DFT results

DFT-PBEsol run on tetragonal Nb2IrPt5 in I4/mmm finished: N(E) within ~0.4 eV of EF = 0.925 states/eV per atom, Voigt–Reuss–Hill shear modulus = 116.2 GPa, E_VRH = 307.7 GPa, maximum phonon frequency at Γ (simulation cell) = 173.2 1/cm, formation energy referenced to the Pm-3m phases of NbIr3 and NbPt3 = -8.533 meV/atom, Poisson's ratio from the Hill-averaged bulk and shear moduli = 0.324
DFT-PBEsol run on monoclinic ordered In0.25Ga0.5Al0.25Sb in C2/m (remark: without LO-TO splitting) finished: highest-frequency Γ mode without LO–TO splitting = 221 1/cm